Task: estimate the PET-OMat-S (machine-learned potential) result for YGa2Al3N6 (Cm, monoclinic).
Answer: shear modulus (Hill average) 70.85 GPa and Young's modulus (Hill average) 185.3 GPa

Task: estimate the PET-OMat-S (machine-learned potential) result for Ag3Cu2NiSn2 (Amm2, orthorhombic).
Answer: shear modulus (Hill average) 23.98 GPa, Young's modulus (Hill average) 66.02 GPa, Poisson's ratio (Hill average) 0.377, longitudinal speed of sound in a polycrystal 3.618 km/s, transverse speed of sound in a polycrystal 1.610 km/s and elastic Debye temperature 211.3 K

Q: What does SevenNet-0 (machine-learned potential) give for TiSiO4 (Cmmm)?
A: The shear modulus (Hill average) is 136.3 GPa, the Young's modulus (Hill average) is 343.7 GPa, the Poisson's ratio (Hill average) is 0.261, the longitudinal speed of sound in a polycrystal is 10.07 km/s, the transverse speed of sound in a polycrystal is 5.728 km/s and the elastic Debye temperature is 900.7 K.

Task: estimate the EAM (force field) result for FeCo2Ni (P4/mmm).
Answer: shear modulus (Hill average) 57.15 GPa, Young's modulus (Hill average) 153.3 GPa, elastic constant C11 192.0 GPa, elastic constant C12 144.9 GPa, elastic constant C13 146.7 GPa and elastic constant C33 190.2 GPa